{"compound": "Pca2₁ HfO₂ with 6.25% Ce on the cation sites", "system": "(001) film at -3% biaxial strain, one quasi-random Hf30Ce2O64 cell, single domain, axis 1 the long one and 3 along the polarization as counted from fluorite", "method": "DFT (LDA)", "remark": "not checked against measurements; functionals disagree widely", "piezoelectric constant d33,f of a clamped film (along its normal) [pm/V]": -1.65}
{"compound": "N at a subsurface interstitial site of Al-terminated RuAl(100)", "system": "the most weakly bound atom of an adsorbed layer of 5.6 N atoms/nm² (4 per cell), with the others left on the surface, most stable site up to 2.15 Å deep", "method": "rev-vdW-DF2", "remark": "metastable, as a structure with another adatom moved lies lower", "height of N above the clean surface's top atoms [Å]": -1.25, "distance from N to the nearest Al [Å]": 1.84, "distance from N to the nearest Ru [Å]": 2.08, "distance from N to the nearest other N of the layer [Å]": 2.52, "Bader charge of N [e]": -1.57}
{"compound": "gas-phase reaction Ga(EtCp) → Ga + EtCp", "method": "a collision-limit estimate on r2SCAN-D4//PBE0-D3(BJ)", "remark": "not checked against measurements", "log10 of an upper bound on the high-pressure rate constant in s⁻¹ (200 °C)": -19.9, "log10 of an upper bound on the high-pressure rate constant in s⁻¹ (300 °C)": -13.4, "log10 of an upper bound on the high-pressure rate constant in s⁻¹ (400 °C)": -8.9}
{"compound": "rhombohedral aluminium fluoride", "system": "Cl-for-F substitution (ClF)", "method": "G₀W₀@r2SCAN + r2SCAN relaxation energies", "remark": "an unsure finite-size correction; the carriers may be the host's own; a charge may not be stable; the host's gap may be too narrow; not converged with the cell's size; not checked against measurements", "transition level above valence band (+2/+1) [eV]": 2.50}
{"compound": "unsupported (001) nanosheet comprising 8 cationic layers of orthorhombic Pca21-Hf₀.₅Zr₀.₅O₂", "system": "polar axis c, Hf and Zr in alternate planes, with 2 × (O replaced by 2 F) on each face per 26 Å² cell, faces named by its polarization as cut", "method": "HSE06 on r2SCAN+rVV10 geometries", "remark": "not checked against measurements; the film left that phase as it relaxed, and what it became depends on the search; rough, as the bare film leaves this phase", "energy change from the bare film (per O replaced by 2 F, taking up HF and giving off H2O, negative if favorable) [eV]": -2.512}
{"compound": "an SnS-type monolayer of SnTe", "system": "at +2% biaxial strain, uniform polarization reversal at fixed lattice", "method": "HSE06 on r2SCAN+rVV10 geometries", "remark": "not checked against measurements; not at this method's own saddle", "switching barrier [meV per 4-atom cell]": 22.81}
{"compound": "amorphous In-Ga-Zn-O (In:Ga:Zn = 1:3:6)", "system": "O atom (bonded to 1 In, 1 Ga and 1 Zn at 1.80 to 2.02 Å), defect-free, quenched sample 3", "method": "LAK on r2SCAN geometries", "remark": "such values missed their lab check; a learned potential made the glass", "quadrupole coupling C_Q of ¹⁷O [MHz]": 3.87}
{"compound": "interstitial O in amorphous In-Ga-Zn oxide (In:Ga:Zn = 4:2:3)", "system": "mean over sites, Fermi level at the conduction band minimum, against ½O2", "method": "HISS", "remark": "a learned potential made the glass; not checked against measurements, and a related check on crystals missed", "formation energy (charge 0) [eV]": 0.81, "formation energy (charge -2) [eV]": -1.55}
{"compound": "gas-phase dissociation MgMe(OH)⁻ → Mg(OH)⁻ + CH3", "method": "ωB97M-V//ωB97X-D3(BJ)", "remark": "not checked against measurements", "dissociation energy at 0 K [eV]": 1.71}
{"compound": "amorphous InGaZnO₄", "system": "O atom (neighbours Ga at 1.85 Å (which has 4 O), Ga at 1.86 Å (4 O), Zn at 2.00 Å (4 O); 2.83 Å from the defect) at an O vacancy (charge +2; the missing O was bonded to 1 In and 2 Ga; nearest metals In at 2.1 Å, Ga at 2.6 Å, Ga at 2.7 Å, Ga at 2.8 Å and Zn at 3.0 Å)", "method": "r2SCAN with half a core hole", "remark": "such values missed their lab check; a learned potential made the glass; includes a lasting rearrangement of the glass", "shift of the onset of the O K-edge absorption (relative to the same atom without the defect) [eV]": -0.22, "shift of the centroid of the O K-edge absorption (relative to the same atom without the defect) [eV]": -0.09}
{"compound": "the reaction TiCpCl3(g) + 4 SiH2I2(g) → TiSi2(s) + CpH(g) + 3/2 SiCl2(g) + 1/2 SiI2(g) + 7 HI(g)", "method": "rev-vdW-DF2", "remark": "this method missed its lab check, putting depositions too far uphill", "electronic reaction energy [eV]": 7.78, "reaction free energy with each gas at 1 bar (200 °C) [eV]": 4.28, "reaction free energy with each gas at 1 bar (300 °C) [eV]": 3.63, "reaction free energy with each gas at 1 bar (400 °C) [eV]": 2.98}
{"compound": "amidinate species AlH(Me-amd) adsorbed on a (111)-oriented iridium surface", "system": "Me-amd: N,N'-dimethylacetamidinate", "method": "rev-vdW-DF2", "remark": "a bond is so stretched that an adsorbate may be little more than its pieces", "shortest bond from adsorbate Al to surface Ir [Å]": 2.50, "shortest bond from adsorbate H to surface Ir [Å]": 1.63, "Al-N bond length within the adsorbate [Å]": 1.92, "longest C-N bond length within the adsorbate [Å]": 1.45, "Al-C bond length within the adsorbate [Å]": 2.34, "C-C bond length within the adsorbate [Å]": 1.49}
{"compound": "surface step cyclo[C(CHCH₂)CHCHCHCH]* → cyclo[C(CCH₂)CHCHCHCH]* + H* on the Ru/Si-terminated CsCl-type RuSi(110) surface", "method": "harmonic transition-state theory on optB88-vdW//rev-vdW-DF2", "remark": "the same calculation in rev-vdW-DF2 missed its lab check on barriers; the barrier may be too low, as DFT didn't follow the whole path", "log10 of the forward rate constant in s⁻¹ (200 °C)": -0.6, "log10 of the forward rate constant in s⁻¹ (300 °C)": 1.8, "log10 of the forward rate constant in s⁻¹ (400 °C)": 3.6, "log10 of the backward rate constant in s⁻¹ (300 °C, per site at unit coverages)": 6.1}
{"compound": "V_O near the a-Al₂O₃/a-InGaZn₄O₇ interface", "system": "0.2 Å into the amorphous InGaZn4O7 from interface 2, total charge 0, reaction: the O vacancy + H2 → 2 H on its cations", "method": "HISS + transition-state theory with a kT/h prefactor", "remark": "one path at one site in one model; an end point may not be fully relaxed; the path dips below its end; not checked against measurements", "log10 of the zero-point-corrected reverse rate per second (at 125 °C)": 4.1, "log10 of the zero-point-corrected reverse rate per second (at 400 °C)": 7.9}
{"compound": "gas-phase electron-impact dissociative ionization H₃PO₄ + e⁻ → OH⁺ + PO(OH)₂ + 2e⁻", "system": "parent molecule: phosphoric acid", "method": "r2SCAN-D4//ωB97X-D3(BJ)", "remark": "not checked against measurements", "thermochemical threshold energy at 0 K [eV]": 17.88}
{"compound": "a-AlN", "system": "reaction Al-N + H2 → Al-H + H-N of one molecule with one Al-N bond, at one 2.09 Å bond picked for a low transition state, with the attacked Al bonded to 4 N, and the leaving N to 4 Al at angles of 107°, 107° and 130° to the bond", "method": "PBE0-D3(BJ) on r2SCAN+rVV10 geometries", "remark": "a learned potential made the glass", "theoretical gap of the cell at Γ (before the molecule comes) [eV]": 4.45}
{"compound": "reaction Al(Me-amd)* → Al* + Me-amd* on Al/Sc-terminated Al3Sc(111)", "system": "Me-amd: N,N'-dimethylacetamidinate", "method": "RPBE//rev-vdW-DF2", "activation barrier from the adsorbed reactant [eV]": 0.81}
{"compound": "the gas-phase dissociation Rh(acac)(chd) → Rh(chd) + acac", "system": "acac: acetylacetonato, chd: 1,3-cyclohexadiene", "method": "B2GP-PLYP-D3(BJ)//ωB97X-D3(BJ)", "remark": "not checked against measurements", "bond dissociation energy at 0 K [eV]": 4.86}
{"compound": "baddeleyite-type hafnia", "system": "vacancy–F complex (VO–FO), in its lowest form at each charge", "method": "DD-r2SCAN", "remark": "not checked against measurements", "lowest principal value of the elastic dipole (positive if it expands the crystal) (charge +1, Fermi level at the valence band top) [eV]": -5.1, "middle principal value of the elastic dipole (positive if it expands the crystal) (charge +1, Fermi level at the valence band top) [eV]": -0.9, "highest principal value of the elastic dipole (positive if it expands the crystal) (charge +1, Fermi level at the valence band top) [eV]": 1.5}
{"compound": "the reaction SiH2I2* → SiHI2* + H* on Ni/Si-terminated NiSi(111) precovered with 2.6 Si per nm²", "system": "1.16 nm² cell", "method": "RPBE//rev-vdW-DF2", "remark": "DFT didn't follow the whole path; the reactant is unbound in this method, so this means little", "activation barrier from the adsorbed reactant [eV]": 0.50}
{"compound": "clean TiN(100) surface", "system": "C atom (bonded to 3 H and C; 4.3 Å above the adsorbate-free surface's top heavy atom) of intact adsorbed tBuCOOH, coverage 0.86 per nm²", "method": "PBEsol ΔSCF on r2SCAN+rVV10 geometries", "remark": "its lab check passed, but had no case like this; at best metastable, as a reacted form is lower; the hole is probably overscreened in this small cell; a charge-transfer final state, so the main line may lie higher", "core-level C 1s binding energy (from the Fermi level, calibrated to one measured line) [eV]": 285.96}
{"compound": "gas-phase reaction SiCl3(CH2CH2CH3) + cyclo[NHSiH2NHSiH2] → SiCl2(CH2CH2CH3)(NHSiH2NHSiH2Cl)", "system": "second reactant: a molecular model of a silazane ring of two Si; surface modeled: silicon nitride", "method": "PW6B95-D3(BJ)//ωB97X-D3(BJ)", "remark": "not checked against measurements; a structure keeps a stray imaginary mode", "reaction enthalpy at 298 K [kJ/mol]": -114.9}
{"compound": "a-BN (sp²)", "system": "reaction B-N + HF → B-F + H-N of one molecule with one B-N bond, at one 1.46 Å bond picked as typical, with the attacked B bonded to 3 N, and the leaving N to 3 B at angles of 121° and 129° to the bond", "method": "PBE0-D3(BJ) on r2SCAN+rVV10 geometries", "remark": "the same calculation in r2SCAN+rVV10 missed its lab check on reaction energies; the glass is a bond-switching model", "reaction energy (from the free gas and the empty glass, negative if favourable) [eV]": -0.49}
{"compound": "amorphous gallium-zinc oxide (5:1 Ga:Zn)", "system": "Ga atom (with a share of the trapped electrons; neighbours O at 1.88, 1.93 and 1.94 Å; nearest metal Ga at 2.47 Å; 2.36 Å from the defect) at interstitial H (charge -1; as a hydroxyl; nearest metals Ga at 2.4 Å, Ga at 2.4 Å, Zn at 2.9 Å, Ga at 2.9 Å and Ga at 3.3 Å)", "method": "HSE06 on r2SCAN geometries", "remark": "such values missed their lab check; a learned potential made the glass; metals trap two of the electrons, and in HSE06 such forms are almost never as stable as charge +1", "quadrupole coupling C_Q of ⁷¹Ga [MHz]": -26.7, "field-gradient asymmetry η": 0.62}